Simulation summary

ZnCdGeSe₄ (I4̄, tetragonal) / HSE / calculated band gap 1.9 eV